First-principles data

Calculations on an O atom (bonded to 2 In and 2 Ga at 1.83 to 2.46 Å) in amorphous InGaZnO4 of low density (5.53 g/cm³) (defect-free, quenched sample 2) with r2SCAN (remark: such values missed their lab check; a learned potential made the glass) yield a ¹⁷O quadrupole coupling C_Q (eQV_zz/h) of 3.57 MHz and a quadrupolar asymmetry parameter η$_Q$ of 0.63.